Q: What does r2SCAN give for the metal atom (of those within 4 Å) whose 1s level changes most at interstitial H (charge +1) in amorphous InGaZnO$_4$ with a low mass density of 5.24 g cm⁻³ (remark: such values missed their lab check; a learned potential made the glass; some sites aren't minima in HSE06)?
A: The size of the quadrupole coupling C_Q of ⁷¹Ga (mean over 11 sites where that is Ga) is 16.4 MHz, the size of the quadrupole coupling C_Q of ⁷¹Ga (lowest of 11 sites where that is Ga) is 7.0 MHz, the size of the quadrupole coupling C_Q of ⁷¹Ga (highest of 11 sites where that is Ga) is 28.4 MHz and the scatter (1σ) of the size of the quadrupole coupling C_Q of ⁷¹Ga (over 11 sites where that is Ga) is 6.2 MHz.

Q: What does LAK on r²SCAN geometries give for a metal with a share of the trapped electrons at an O vacancy holding one H (charge -1; with two electrons trapped on metals) in amorphous In-Ga-Zn-O (In:Ga:Zn = 1:4:1) (remark: such values missed their lab check; a learned potential made the glass; some sites may ionize in a larger cell; some sites include a lasting rearrangement of the glass; most sites are probably less stable than at charge +1)?
A: The size of the quadrupole coupling C_Q of ⁷¹Ga (mean over 7 sites where that is Ga) is 23.7 MHz, the size of the quadrupole coupling C_Q of ⁷¹Ga (lowest of 7 sites where that is Ga) is 12.8 MHz, the size of the quadrupole coupling C_Q of ⁷¹Ga (highest of 7 sites where that is Ga) is 44.3 MHz and the scatter (1σ) of the size of the quadrupole coupling C_Q of ⁷¹Ga (over 7 sites where that is Ga) is 10.6 MHz.